First-principles data

Si vacancy with added 2 H near the interface of HfO2/SiO2 on Si0.75Ge0.25(001) strained to Si, 3.1 Å from interface 1 into the Si₀.₇₅Ge₀.₂₅, whose upper (001) face abuts SiO₂
functional: HSE06
remark: one site in one model; not checked against measurements
binding energy (positive if bound) relative to 2 separate atoms of interstitial H 6.6 Å into the Si0.75Ge0.25 (Fermi level at the VBM of Si0.75Ge0.25): 4.04 eV